## a single Pd adatom at a B step (with a triangular microfacet) of Rh(111)
RPBE results
energy at the lower step edge relative to the terrace: -0.584 eV